We ran r2SCAN on an In atom (bonded to 5 O; 3.55 Å from the defect) at interstitial H (charge -1; as H on metal; nearest metals Zn at 1.7 Å, In at 1.8 Å, Ga at 2.9 Å, Zn at 3.0 Å and In at 3.2 Å) in amorphous InGaZnO4 (remark: not checked against measurements; a learned potential made the glass; usually not the lowest form at this charge; includes a lasting rearrangement of the glass; without the cell's charged background, about 0.2 eV higher per unit of positive charge; with the core hole its sign may differ) and found that its initial-state In 1s binding-energy shift (relative to its element's mean in the defect-free film) is 0.31 eV and its initial-state In 1s binding-energy shift (relative to the same atom without the defect) is 0.00 eV.